DFT results

According to r2SCAN+U, MoO2Te (P-1, #2) has a magnitude of e²qQ/h at the O site of 2.14 MHz, a highest-frequency O NQR line of 0.638 MHz, a V_zz(Te) of 95.3 ×10²¹ V/m² and an electric field gradient asymmetry η at the tellurium nucleus of 0.59.

According to r2SCAN, SrAt2·2H2O (C2/c, #15) has a magnitude of e²qQ/h at the O site of 8.18 MHz, a highest-frequency O NQR line of 2.23 MHz, a V_zz(At) of -13.8 ×10²¹ V/m² and an electric field gradient asymmetry η at the astatine nucleus of 0.96.

At the r2SCAN level, ZnSbF7 (Imma, #74) shows a magnitude of e²qQ/h at the Sb site of 170 MHz and a highest-frequency Sb NQR line of 50.7 MHz.

According to r2SCAN+U, BiNiNpO6 (P-31c, #163) has a magnitude of e²qQ/h at the Ni site of 3.92 MHz, a highest-frequency Ni NQR line of 1.96 MHz, a V_zz(O) of -4.55 ×10²¹ V/m², an electric field gradient asymmetry η at the oxygen nucleus of 0.61, a magnitude of e²qQ/h at the O site of 2.81 MHz and a highest-frequency O NQR line of 0.794 MHz.

At the r2SCAN level, Pd7InBi2Sb2 (C2/m) shows a magnitude of e²qQ/h at the Sb site of 216 MHz and a highest-frequency Sb NQR line of 64.7 MHz.

According to r2SCAN+rVV10, CsH2Te (Cmcm, #63) has a magnitude of e²qQ/h at the H site of 0.219 MHz, a highest-frequency H NQR line of 0.167 MHz, a V_zz(Te) of 65.6 ×10²¹ V/m² and an electric field gradient asymmetry η at the tellurium nucleus of 0.32.

According to r2SCAN+U, Sr2BiNiO6 (P2_1/c, #14) has a magnitude of e²qQ/h at the Bi site of 224 MHz, a highest-frequency Bi NQR line of 37.2 MHz, a V_zz(Ni) of -0.96 ×10²¹ V/m², an electric field gradient asymmetry η at the nickel nucleus of 0.22, a magnitude of e²qQ/h at the Ni site of 3.78 MHz and a highest-frequency Ni NQR line of 1.90 MHz.

At the r2SCAN+rVV10 level, BiGaSe (P3m1, #156) shows a magnitude of e²qQ/h at the Ga site of 27.4 MHz, a highest-frequency Ga NQR line of 13.7 MHz, a V_zz(Se) of -3.26 ×10²¹ V/m² and an electric field gradient asymmetry η at the selenium nucleus of 0.00.

At the r2SCAN+U level, Cs4Mn2PdF12 (I41/amd) shows a magnitude of e²qQ/h at the Mn site of 18.5 MHz and a highest-frequency Mn NQR line of 5.29 MHz.

According to r2SCAN, SrCa2Si6 (C2/m) has a magnitude of e²qQ/h at the Ca site of 1.14 MHz and a highest-frequency Ca NQR line of 0.243 MHz.

According to r2SCAN, LaRuRhAs2 (I-4m2, #119) has a magnitude of e²qQ/h at the Ru site of 2.55 MHz, a highest-frequency Ru NQR line of 0.766 MHz, a V_zz(Rh) of 2.02 ×10²¹ V/m², an electric field gradient asymmetry η at the rhodium nucleus of 0.00, a V_zz(As) of -2.06 ×10²¹ V/m² and an electric field gradient asymmetry η at the arsenic nucleus of 0.63.

At the r2SCAN level, α-Gd2NCl3 shows a magnitude of e²qQ/h at the N site of 0.410 MHz and a highest-frequency N NQR line of 0.344 MHz.

According to r2SCAN+rVV10, Ba4TiP4 (P4_2/nmc, #137) has a magnitude of e²qQ/h at the Ti site of 5.88 MHz, a highest-frequency Ti NQR line of 1.26 MHz, a V_zz(P) of -1.83 ×10²¹ V/m² and an electric field gradient asymmetry η at the phosphorus nucleus of 0.92.

According to r2SCAN, Zr5Al2Sb (I4/mcm, #140) has a magnitude of e²qQ/h at the Sb site of 27.9 MHz and a highest-frequency Sb NQR line of 8.36 MHz.

At the r2SCAN level, Sr3Mg2Cu2P4 (P-3m1, #164) shows a magnitude of e²qQ/h at the Cu site of 59.1 MHz and a highest-frequency Cu NQR line of 29.6 MHz.

According to r2SCAN, Ta2Co2InSb (I-42d, #122) has a magnitude of e²qQ/h at the Co site of 17.1 MHz, a highest-frequency Co NQR line of 3.41 MHz, a V_zz(In) of -0.99 ×10²¹ V/m², an electric field gradient asymmetry η at the indium nucleus of 0.00, a magnitude of e²qQ/h at the In site of 18.4 MHz and a highest-frequency In NQR line of 3.07 MHz.

According to r2SCAN, CuNbO3 (R-3c, #167) has a magnitude of e²qQ/h at the Nb site of 24.1 MHz, a highest-frequency Nb NQR line of 4.02 MHz, a V_zz(O) of -2.59 ×10²¹ V/m², an electric field gradient asymmetry η at the oxygen nucleus of 0.88, a magnitude of e²qQ/h at the O site of 1.60 MHz and a highest-frequency O NQR line of 0.432 MHz.

At the r2SCAN level, Ni4ZnB (Immm, #71) shows a magnitude of e²qQ/h at the B site of 0.428 MHz and a highest-frequency B NQR line of 0.216 MHz.

At the r2SCAN level, La2RuRh3As4 (P-4m2, #115) shows a magnitude of e²qQ/h at the Ru site of 62.7 MHz and a highest-frequency Ru NQR line of 18.8 MHz.

At the r2SCAN level, NaZr2F8 (C2/m, #12) shows a magnitude of e²qQ/h at the Zr site of 8.26 MHz and a highest-frequency Zr NQR line of 2.26 MHz.

At the r2SCAN+rVV10 level, C6H4ClIO2S (P2_1/c, #14) shows a magnitude of e²qQ/h at the I site of 1976 MHz, a highest-frequency I NQR line of 590 MHz, a V_zz(Cl) of 33.0 ×10²¹ V/m², an electric field gradient asymmetry η at the chlorine nucleus of 0.11, a magnitude of e²qQ/h at the Cl site of 65.1 MHz and a highest-frequency Cl NQR line of 32.6 MHz.

According to r2SCAN+rVV10, RbNa2VS4 (I-42m, #121) has a magnitude of e²qQ/h at the Na site of 3.68 MHz, a highest-frequency Na NQR line of 1.84 MHz, a V_zz(V) of -0.042 ×10²¹ V/m², an electric field gradient asymmetry η at the vanadium nucleus of 0.00, a magnitude of e²qQ/h at the V site of 0.053 MHz and a highest-frequency V NQR line of 0.011 MHz.

At the r2SCAN level, U2Pd2In (P4/mbm, #127) shows a magnitude of e²qQ/h at the In site of 84.0 MHz and a highest-frequency In NQR line of 14.0 MHz.

According to r2SCAN+rVV10, Ru(HF2)F3 (C2/c, #15) has a magnitude of e²qQ/h at the H site of 0.060 MHz and a highest-frequency H NQR line of 0.050 MHz.

According to r2SCAN, SrRu2O6 (P6_3/mcm, #193) has a magnitude of e²qQ/h at the Ru site of 53.8 MHz, a highest-frequency Ru NQR line of 16.2 MHz, a V_zz(O) of -4.11 ×10²¹ V/m², an electric field gradient asymmetry η at the oxygen nucleus of 0.89, a magnitude of e²qQ/h at the O site of 2.55 MHz and a highest-frequency O NQR line of 0.685 MHz.

At the r2SCAN level, SrNbTeO6 (P-31c, #163) shows a magnitude of e²qQ/h at the O site of 4.93 MHz and a highest-frequency O NQR line of 1.46 MHz.

According to r2SCAN+rVV10, Cs9AlO4 (I4/mcm, #140) has a magnitude of e²qQ/h at the O site of 0.571 MHz and a highest-frequency O NQR line of 0.155 MHz.

According to r2SCAN, BiTiS2 (R-3m, #166) has a magnitude of e²qQ/h at the Ti site of 16.9 MHz, a highest-frequency Ti NQR line of 3.61 MHz, a V_zz(S) of 4.73 ×10²¹ V/m², an electric field gradient asymmetry η at the sulfur nucleus of 0.00, a magnitude of e²qQ/h at the S site of 7.94 MHz and a highest-frequency S NQR line of 3.97 MHz.

According to r2SCAN, Cu2InAlSe4 (I-42m) has a magnitude of e²qQ/h at the In site of 58.9 MHz, a highest-frequency In NQR line of 9.81 MHz, a V_zz(Al) of -0.26 ×10²¹ V/m², an electric field gradient asymmetry η at the aluminum nucleus of 0.00, a magnitude of e²qQ/h at the Al site of 0.933 MHz and a highest-frequency Al NQR line of 0.280 MHz.

According to r2SCAN, ZrNbCu2Si4 (P4mm, #99) has a magnitude of e²qQ/h at the Nb site of 24.4 MHz, a highest-frequency Nb NQR line of 4.06 MHz, a V_zz(Cu) of 1.38 ×10²¹ V/m², an electric field gradient asymmetry η at the copper nucleus of 0.09, a magnitude of e²qQ/h at the Cu site of 7.32 MHz and a highest-frequency Cu NQR line of 3.67 MHz.

At the r2SCAN level, Sr2Pd2Al3 (C2/m, #12) shows a magnitude of e²qQ/h at the Pd site of 140 MHz and a highest-frequency Pd NQR line of 39.4 MHz.

At the r2SCAN level, Na5GdMo4O16 (I4_1/a, #88) shows a magnitude of e²qQ/h at the Mo site of 3.51 MHz and a highest-frequency Mo NQR line of 1.05 MHz.